HSE06 gives tetragonal SnCdCu₂Te₄ [I4̄, no. 82] a theoretical direct band gap of 0.55 eV.
HSE06 gives monoclinic ThAu₂SrO₄ [P2/m, no. 10] a theoretical direct band gap of 3.47 eV, a crystal density of 8.44 g/cc and an energy relative to competing phases of 82 meV atom⁻¹.
r2SCAN+rVV10 predicts that TiGeO3 [R-3] has a mean atomic volume of 13.8 A^3/atom.
HSE06 predicts that hexagonal NaRb₂P [P6₃/mmc, no. 194] has a theoretical direct band gap of 0.83 eV and a crystal density of 2.73 g/cc.
r²SCAN gives rhombohedral Bi₃Au₂Pd [R3m, no. 160] a net magnetic moment μ of 0.00 μB per atom.
r²SCAN predicts that hexagonal Zr₂Hf [P6̄2m, no. 189] has a mean atomic volume of 23.1 A^3/atom.
r2SCAN+U predicts that cubic FeCuNa₂F₆ [Fm3̄m, no. 225] has a crystal density of 3.54 g/cc and an energy relative to competing phases of 152 meV atom⁻¹.
r²SCAN gives Ba9Pd [Immm] a crystal density of 3.75 g/cc, a cohesive energy of 2.31 eV atom⁻¹ and a D(EF) of 0.88 per eV per atom.
r²SCAN gives LiInO2 [P41212] a mean atomic volume of 13.4 A^3/atom.
r2SCAN+rVV10 gives cubic NiK₂Cl₆ [Fm3̄m, no. 225] a net magnetic moment μ of 0.44 μB per atom.
r2SCAN+rVV10 gives Bi2HgTe3 [P-3m1] a mean atomic volume of 33.8 A^3/atom.
r²SCAN predicts that Mg2Ni5B4 [Fmmm] has a mean atomic volume of 10.4 A^3/atom.
r²SCAN predicts that tetragonal Zn₂MgLi₂ [P4₁2₁2, no. 92] has a mean atomic volume of 15.7 A^3/atom.
r²SCAN gives LiGe [I41/a] a crystal density of 3.87 g/cc, an energy relative to competing phases of -27 meV atom⁻¹, a cohesive energy of 3.03 eV atom⁻¹ and a D(EF) of 0.06 per eV per atom. Experimentally, LiGe (I41/a) has a density of 3.75 g/cm³.
PBE gives tetragonal MoFe₂O₆ [P4₂/mmc, no. 131] a theoretical E_gap of 0.84 eV.
r2SCAN+U predicts that orthorhombic Mn₃Li₃Rb₂O₈ [P222, no. 16] has a maximum on-site magnetic moment of 3.15 Bohr magnetons, a magnetization of 0.00 T and an energy change from FM to the most stable non-FM ordering of -39 meV per magnetic atom.